Computed values

1. In7 La1 Mg5 in Imm2: r2SCAN CIELAB lightness L* 89, a* coordinate in CIELAB color space 0.00, b* (CIELAB color) -1, CIELAB chroma C* 1
2. As4 Ba1 Pd6 in P-6m2: r2SCAN CIELAB lightness L* 73, a* coordinate in CIELAB color space 6, b* (CIELAB color) 4, CIELAB chroma C* 7
3. Hf1 Zn2 Zr9 in P4/mmm: r2SCAN CIELAB lightness L* 81, a* coordinate in CIELAB color space 0.00, b* (CIELAB color) 3, CIELAB chroma C* 3
4. Pd5 Rh4 Si4 in I4/m: r2SCAN CIELAB lightness L* 78, a* coordinate in CIELAB color space 0.00, b* (CIELAB color) 5, CIELAB chroma C* 5
5. Ca2 Cu7 Zn3 in P2/m: r2SCAN CIELAB lightness L* 89, a* coordinate in CIELAB color space 1, b* (CIELAB color) 14, CIELAB chroma C* 14
6. Ga6 Rh1 Sr2 in P-3m1: r2SCAN CIELAB lightness L* 84, a* coordinate in CIELAB color space 1, b* (CIELAB color) 9, CIELAB chroma C* 9
7. SrAgGa in C2/m: r2SCAN CIELAB lightness L* 82, a* coordinate in CIELAB color space -1, b* (CIELAB color) 6, CIELAB chroma C* 6
8. Bi4 In15 Mg1 in P4/mmm: r²SCAN+rVV10 CIELAB lightness L* 92, a* coordinate in CIELAB color space 0.00, b* (CIELAB color) 1, CIELAB chroma C* 1
9. Au1 Cu1 Se4 in P2/c: r2SCAN CIELAB lightness L* 70, a* coordinate in CIELAB color space 0.00, b* (CIELAB color) -1, CIELAB chroma C* 1
10. As3 Ga3 Ti10 in P-62m: r2SCAN CIELAB lightness L* 79, a* coordinate in CIELAB color space -3, b* (CIELAB color) 10, CIELAB chroma C* 11
11. Ga2 In3 Mg3 in C2/m: r2SCAN CIELAB lightness L* 95, a* coordinate in CIELAB color space 1, b* (CIELAB color) 0.00, CIELAB chroma C* 1
12. Ni2Cu3 in R-3m: r2SCAN CIELAB lightness L* 83, a* coordinate in CIELAB color space 2, b* (CIELAB color) 4, CIELAB chroma C* 5